Simulation summary

the reaction SiBrCl2* → SiCl2* + Br* on Si-terminated TiSi(210) (axes b < c < a) | rev-vdW-DF2 | stretched Si-Br bond length in the TS geometry (bond breaking): 3.01 Å | transition-state imaginary-mode wavenumber with immobile slab atoms, sign dropped: 74 cm-1 | net QTAIM charge on the adsorbate in the transition state: -0.86 e | ZPE difference between transition state and initial state: -0.01 eV
TiSi2 (titanium disilicide) (space group #70), cobalt incorporated on the titanium sublattice (Co_{Ti}), with a the shortest axis and c the longest | r2SCAN + defect scattering theory (remark: not checked against measurements) | isotropic average of the dilute-limit defect resistivity per at.%: 36.7 μΩ cm per at.% | dρ_0,a/dc (c → 0): 32.8 μΩ cm per at.% | dρ_0,b/dc (c → 0): 36.4 μΩ cm per at.% | Δρ0,c per at.% in the dilute limit: 40.9 μΩ cm per at.%
cubic indium sesquioxide, nitrogen incorporated on the oxygen sublattice (N_{O}), charge 0, spin 1/2, about C1 symmetry | DD-PBE0 on HSE06 geometries | spin population summed over all In atoms: 0.00 electrons | spin population summed over all N atoms: 0.83 electrons | spin population summed over all O atoms: 0.17 electrons
dissociation of adsorbed CH3NC(CH3)NCH2 into adsorbed CH3NC(CH3)NCH and H on Ni(111) | optB88-vdW//rev-vdW-DF2 (remark: not checked against measurements) | reaction energy with each species adsorbed separately: 0.01 eV
SiO2(101) surface (α-cristobalite) bearing 4.9 OH/nm² as single silanols, reaction O-Hf(NEtMe)3* + H2O2 → O-Hf(NEtMe)2(OOH)* + HNEtMe (co-reactant's ligand exchange; following O-H* + Hf(NEtMe)4 → O-Hf(NEtMe)3* + HNEtMe; the grafted Hf is bonded to one O and one OH of the surface), 1.63 nm² cell | rev-vdW-DF2//r2SCAN+rVV10 (remark: not checked against measurements) | binding energy before reaction (negative if bound): -0.75 eV | ΔE_rxn from the separated reactants to the separated products: -0.57 eV | reaction energy at the most stable site found, from separated reactants to separated products: -1.01 eV | reaction energy to the adsorbed product state, referenced to the separated reactants, before desorption: -1.19 eV | desorption energy of the volatile product: 0.62 eV
pair of neutral Sr and Ba atoms in vacuum, lowest electronic state found, head-on collision, by centre-of-mass energy | scalar-relativistic ωB97M-V (remark: not checked against measurements) | minimum approach distance at an energy of 1 eV: 3.387 Å | minimum approach distance at an energy of 3 eV: 2.498 Å | minimum approach distance at an energy of 10 eV: 2.028 Å | minimum approach distance at an energy of 30 eV: 1.664 Å | minimum approach distance at an energy of 100 eV: 1.292 Å | minimum approach distance at an energy of 300 eV: 0.978 Å
surface reaction HCOOH(ads) + Cl(ads) → HCOO(ads) + HCl(ads) on Mo(110) | harmonic transition-state theory on r2SCAN+rVV10//rev-vdW-DF2 (remark: the same calculation in rev-vdW-DF2 missed its lab check on barriers) | lg(kf/s⁻¹) at 200 °C, site-normalised, unit coverages: -1.4 | lg(kf/s⁻¹) at 300 °C, site-normalised, unit coverages: 1.2 | lg(kf/s⁻¹) at 400 °C, site-normalised, unit coverages: 3.0 | log10 of the reverse reaction rate per site in s⁻¹ at unit coverages and 300 °C: 11.3
a single Nb adatom on bare TiN(100) | transition-state theory on r2SCAN+rVV10 (remark: this method missed its lab check on barriers; the program warned about an electronic state) | site-to-site jump frequency per path along the easiest direction at 25 °C: 270000 s⁻¹ | site-to-site jump frequency per path along the easiest direction at 100 °C: 6.6e+06 s⁻¹ | site-to-site jump frequency per path along the easiest direction at 250 °C: 2.5e+08 s⁻¹ | site-to-site jump frequency per path along the easiest direction at 400 °C: 1.9e+09 s⁻¹
bare Cu(111), reaction C2H5O* + H2O → EtOH + OH* at a full inhibitor layer of ethanol (bound by EtOH → C2H5O* + ½ H2; 4.7 per nm²), 1.48 nm² cell, gas at 10 Pa | transition-state theory on rev-vdW-DF2//r2SCAN+rVV10 (remark: r2SCAN+rVV10 missed its lab check on layers' densities and losses; includes a rearrangement of the surface) | activation energy for reaction out of the adsorbed state from the Arrhenius equation at 250 °C: 0.27 eV | common logarithm of the forward reaction rate coefficient (per second, from the adsorbed state) at 250 °C: 11.0
amorphous In-Ga-Zn-O (In:Ga:Zn = 1:1:2), O atom (neighbours Zn at 1.90 Å (which has 4 O), Zn at 1.91 Å (4 O), Zn at 1.97 Å (4 O); 3.0 Å from the defect) at an O vacancy holding one H (charge -1; as H on metal; the missing O was bonded to 2 Ga and 1 Zn; nearest metals Ga at 1.6 Å, Zn at 2.0 Å, In at 3.0 Å, Zn at 3.2 Å and Zn at 3.4 Å) | r2SCAN ΔSCF (remark: not checked against measurements; a learned potential made the glass; it may ionize in a larger cell; metals trap two of the electrons, and in HSE06 such forms are almost never as stable as charge +1; includes a lasting rearrangement of the glass; without the cell's charged background, about 0.2 eV higher per unit of positive charge) | ΔBE(O 1s) relative to the O mean in the defect-free film: -0.81 eV
OH/H-terminated Ge(100)-(2×1), one of each per dimer, with all OH groups on the same side of the dimer row, reaction O-H* + Hf(NMe2)4 → O-Hf(NMe2)3* + HNMe2 (first ligand exchange), 1.28 nm² cell | r2SCAN+rVV10 (remark: this method missed its lab check on barriers; no saddle was found; the barrier from the intact adsorbed state is unknown) | activation barrier from the start of the path: 0.00 eV | overall activation energy, largest rise from any state to a later one, with desorption included: 1.20 eV
antipolar orthorhombic (Pbca) ZrO2 with Al on 12.5% of the cation sites, Ti on 6.25% of the cation sites and compensating vacancies on 3.12% of the O sites, stress-free, one quasi-random Zr26Al4Ti2O62 cell | r2SCAN+rVV10 | CN_eff(O): 3.2 | mean bond length around O: 2.086 Å
amorphous In-Ga-Zn-O (In:Ga:Zn = 4:1:1), In atom (bonded to 6 O; 2.97 Å from the defect) at interstitial H (charge -1; as a hydroxyl; nearest metals In at 2.5 Å, Zn at 2.6 Å, In at 2.7 Å, In at 2.7 Å and In at 3.0 Å) | r2SCAN (remark: not checked against measurements; a learned potential made the glass; it may ionize in a larger cell; metals trap two of the electrons, and in HSE06 such forms are almost never as stable as charge +1; without the cell's charged background, about 0.2 eV higher per unit of positive charge; with the core hole its sign may differ) | initial-state In 1s core-level shift (CLS) from the mean In binding energy in the defect-free film: 0.04 eV | initial-state In 1s core-level shift (CLS) from the same atom's binding energy in the pristine structure: -0.01 eV
amorphous InGaO_x (In/Ga = 1/1), O atom (bonded to 2 In and 1 Ga at 1.82 to 2.16 Å), defect-free, quenched sample 4 | LAK on r2SCAN geometries (remark: such values missed their lab check; a learned potential made the glass) | C_Q (e²qQ/h) of ¹⁷O: 5.13 MHz
solid Hf(C6H10NO)2(NEt2)2 (C6H10NO has SMILES CN=C(C)C=C(C)[O-]), molecular crystal, space group C2/c, 2 formula units per primitive cell, hypothetical packing copied from the Zr analogue | rev-vdW-DF2 (remark: this method missed its lab check on differences between like compounds; this functional's sublimation energies depend on the pseudopotentials) | ΔE_sub (static, no vibrations): 134.9 kJ mol⁻¹ | Δ_subH at 298 K (approximated by static Δ_subE − 2RT): 129.9 kJ mol⁻¹ | energy required to separate the crystal into isolated molecules frozen at their crystal geometry: 140.5 kJ mol⁻¹ | molecular relaxation energy (gas-phase minimum minus isolated molecule at its crystal geometry): -5.6 kJ mol⁻¹
gas-phase ion-pair formation e⁻ + Hmmp → (CH3)2COH⁺ + CH2OMe⁻ (rearranged) + e⁻, parent molecule: 1-methoxy-2-methyl-2-propanol | B2GP-PLYP-D3(BJ)//ωB97X-D3(BJ) (remark: not checked against measurements) | thermodynamic threshold energy at 0 K: 7.79 eV
antipolar Pbca phase of ZrO2 with 3.12% cation-site Nb and 1.56% anion-site N substitution, stress-free, one quasi-random Zr31NbO63N cell | r2SCAN+rVV10 | Q_Bader(Nb), mean: 2.70 e | Q_Bader(Zr), mean: 2.69 e | Q_Bader(O), mean: -1.34 e | Q_Bader(N), mean: -1.47 e
bare Co(0001) surface, reaction [C2H3O2]* + HfCl4 → Cl* + [C2H3O2]HfCl3* at a full inhibitor layer of acetic acid (bound by AcOH → C2H3O2* + ½ H2; 6.8 per nm²), less one molecule per cell,, 1.47 nm² cell | r2SCAN+rVV10 (remark: not checked against measurements; from a constrained structure, not a true saddle) | TS energy relative to separated reactants: -1.88 eV | activation energy Ea referenced to the adsorbed state: 0.40 eV
an O vacancy near the interface of Hf0.5Zr0.5O2/SiO2 on Si(001), 0.4 Å into the amorphous SiO2 from interface 3, the second interface of SiO2 with Hf0.5Zr0.5O2, at a site bonded to 1 Hf + 1 Si + 1 Zr | HSE06 (remark: one site in one model; one charge is only metastable; not converged with the cell's size; this method missed its lab check) | ε(+2/0) − E_VBM, Si: -0.18 eV | distance of the (+2/0) trap level below EC of Si: 1.31 eV | (+2/0) charge transition level above the a-Hf0.5Zr0.5O2 VBM: 3.11 eV | depth of the (+2/0) defect level below the conduction band edge of amorphous Hf0.5Zr0.5O2: 2.20 eV | (+2/0) charge transition level above the a-SiO2 VBM: 3.67 eV | depth of the (+2/0) defect level below the conduction band edge of amorphous SiO2: 3.80 eV
wurtzite AlN (space group P63mc), interstitial W | G₀W₀@r2SCAN + r2SCAN relaxation energies (remark: a lower state may be missing; spin-orbit coupling matters here, and is left out; less sure for a partly filled d or f shell; the host's gap may be too narrow; not converged with the cell's size; not checked against measurements) | ε(+1/0) − Ev: 4.13 eV
model of the native oxide film on cobalt, wurtzite CoO(0001) with bridging OH at a surface density of 5.7 nm⁻², reaction O-H* + HfCl4 → O-HfCl3* + HCl, 1.40 nm² cell, gas at 10 Pa | transition-state theory on r2SCAN+rVV10 (remark: this method missed its lab check on sticking probabilities; other bonds change too; the products lie above the transition state; the saddle covers only an earlier part of the step; the saddle covers only part of the step; with estimated vibrations) | log10 of the reactive sticking probability at 250 °C: 0.0
near-interface O vacancy with added NH, for a-Al2O3 on a-InGaZnO4, 2.0 Å into the amorphous Al2O3 from interface 1 | HSE06 (remark: one site in one model; a metastable level; the glass itself may hold the carrier; includes a wider rearrangement of the stack; this method missed its lab check) | (+2/+1) charge transition level above the a-InGaZnO4 VBM: 2.50 eV
CeO2 (space group Fm-3m), fluorite-type structure, in shear on (111) along [11-2], other stresses relaxed | r2SCAN (remark: past the first instability in r2SCAN) | shortest interatomic distance d(Ce–O) at the highest stress for pairs that were neighbours before straining: 2.23 Å | longest Ce-O distance at maximum stress among pairs that are neighbours in the undeformed lattice: 2.73 Å | shortest interatomic distance d(O–O) at the highest stress for pairs that were neighbours before straining: 2.48 Å | maximum O-O distance at maximum stress among pairs that are neighbors at zero strain: 3.00 Å
Si (elemental silicon), zinc-fluorine pair (Zn_{Si}–F_{i}), charge +1, spin 1, about Cs symmetry, nucleus: Si with 4 Si at 2.34 to 2.36 Å, 3.68 Å from the atom with the most spin | r2SCAN on HSE06 geometries (remark: the ground state is unsure; not fully relaxed; sensitive to the k-mesh) | local spin population from Voronoi analysis: 0.039 electrons
an O vacancy holding one H in amorphous InGaZnO4, charge 0, with H bonded to Ga at 1.59 Å, Zn at 1.84 Å, and 2.50 Å from the nearest O | r2SCAN (remark: a learned potential made the glass) | Bader net charge on hydrogen: -0.45 e
Cl interstitial in amorphous In-Ga-Zn-O (In:Ga:Zn = 1:2:1), at a site where it rests at charge -1 as a chloride ion, with Cl bonded to Ga at 2.28 Å, In at 2.57 Å, Fermi level at the conduction band minimum, against ½Cl2 | HSE06 (remark: a learned potential made the glass; not checked against measurements; one site in one model; includes a lasting rearrangement of the glass) | formation energy at charge -1: -1.77 eV
second intermediate in the aqueous cleavage of the Si-O bond of Si(CH2Cl)(OH)2-OSiH3 (a cluster model of a low-k film or a silane's monolayer) by HF with H3O⁺, 3 further explicit waters, etchant at 1 mol/L, its parts already together, associative path; at this point: adduct | B3LYP-D4/C-PCM | Si–O distance to the leaving group: 1.884 Å | Si–F bond distance (new bond): 1.686 Å | angle between the newly formed bond and the leaving-group bond: 173 deg
CoSi2 (cobalt disilicide) (space group #225), self-supporting film (orientation (100), thickness 1.24 nm), 9 atomic layers, both faces Si-terminated, with 7.1 N atoms/nm² adsorbed in an ordered layer on the top face, 300 K, current along [001] | RPBE on rescaled r2SCAN geometries (remark: not checked against measurements) | ballistic conductance per unit width: 9.25 G₀/nm | ballistic Landauer conductance per cross-sectional area G/A: 0.571 ×10¹⁵ S/m² | bulk-normalized ballistic conductance per area: 0.725 | CRTA conductivity divided by the bulk value at identical τ: 0.595 | ballistic conductance relative to the clean film along the same crystal direction: 0.623
gas-phase reaction Ru(C2H4)(CO)4 → Ru(CO)4 + C2H4 | a collision-limit estimate on CCSD(T)//PBE0-D3(BJ) (remark: not checked against measurements) | upper limit of log10 k∞ (k∞ in s⁻¹) at 200 °C: 5.0 | upper limit of log10 k∞ (k∞ in s⁻¹) at 300 °C: 7.4 | upper limit of log10 k∞ (k∞ in s⁻¹) at 400 °C: 9.0
V(OH)⁻ formation by gas-phase elimination of atomic O from VO(OH)⁻ | ωB97M-V//ωB97X-D3(BJ) (remark: not checked against measurements) | 0 K dissociation energy: 6.77 eV
amorphous Si36O75H6 cell representing SiO2 with one OH per six silicon atoms, reaction Si-OH + H2 → Si-H + H2O of one molecule with one Si-OH bond, mean over 3 typical bonds | r2SCAN+rVV10 (remark: this method missed its lab check on reaction energies; the glass is a bond-switching model) | reaction energy E_rxn (w.r.t. the isolated molecule and bare glass, by-product outgassed, negative if downhill): 1.22 eV
gaseous ZnEtF, name: ethylfluorozinc | r2SCAN-D4//ωB97X-D3(BJ) (remark: not checked against measurements; the ion is at best metastable) | vertical photodetachment energy of the anion: 1.01 eV